{"compound": "Cd2V3O8", "space_group": "C2/m", "method": "DFT-r2SCAN", "calculated gap between filled and empty bands at the mesh's k-points, which can be wider than the band gap (0 if under 0.1 eV) [eV]": 0.46}
{"compound": "Ge2STe", "space_group": "Cm", "system": "ε_[100] = -2.4%, uniaxial", "method": "rev-vdW-DF2", "energy relative to the unstrained cell [meV/atom]": 1.590, "uniaxial stress, positive in tension [GPa]": -0.873}